Computed values

Within DFT-HSE06, SmCuW2O8 (P-1) (remark: 4f levels left out) is found to have a theoretical band gap of 2.60 eV.

Within DFT-HSE06, Sc8Al7CrF48 (R-3) is found to have a theoretical band gap of 6.09 eV.

Ba(SCN)2 (C2/c) was studied in HSEsol, where its theoretical band gap equals 5.04 eV.

Mg2GeSiN4 (Pc) was studied in G0W0 with spin-orbit coupling, where its theoretical band gap equals 5.50 eV.

Ba2CuO2Br (R-3m) was studied in DD-r²SCANH with spin-orbit coupling, where its theoretical band gap equals 4.97 eV.

Within DFT-r2SCAN, SrSc4O6 (Cmcm) is found to have a theoretical band gap of 0.00 eV.

Sr3CoON2 (P4/mmm) was studied in DFT-HSE06, where its theoretical band gap equals 2.17 eV.

Within DFT-HSE06, PbGe3Se4 (Pm) is found to have a theoretical band gap of 1.16 eV.